Computed values

* InGaZnO4 (amorphous), Ga atom (with a share of the trapped electrons; neighbours O at 1.87, 1.88 and 1.93 Å; nearest metal In at 2.95 Å; 3.69 Å from the defect) at interstitial H (charge -1; as a hydroxyl; nearest metals Ga at 2.2 Å, Ga at 2.5 Å, Ga at 2.7 Å, Zn at 2.8 Å and In at 3.0 Å): r²SCAN ΔSCF (remark: not checked against measurements; a learned potential made the glass; metals trap two of the electrons, and in HSE06 such forms are almost never as stable as charge +1; includes a lasting rearrangement of the glass; without the cell's charged background, about 0.2 eV higher per unit of positive charge) ΔBE(Ga 2p) relative to the Ga mean in the defect-free film -0.54 eV